Computed values

individual Au atom on the (100) surface of Pt / r2SCAN+rVV10 / shortest distance to an Pt atom at the most stable adsorption site: 2.68 Å / adatom height at the lowest-energy site, relative to the outermost atom of the clean surface: 1.74 Å / QTAIM (Bader) charge at the minimum-energy site: -0.02 e / unsigned Hirshfeld spin moment of the adatom in its ground-state adsorption site: 0.00 μB